First-principles data

Q: What does PBEsol give for CdHgZn6S8 in #156 (remark: doubtful)?
A: The mean high-frequency relative permittivity is 6.677, the average κ_L at room temperature is 4.163 W/mK, the phonon thermal conductivity perpendicular to the c-axis at room temperature is 5.380 W/mK, the lattice thermal conductivity parallel to c (300 K) is 1.730 W/mK, the average lattice thermal conductivity of the isotopically pure crystal at room temperature is 4.385 W/mK and the directionally averaged long-wavelength refractive index is 2.584.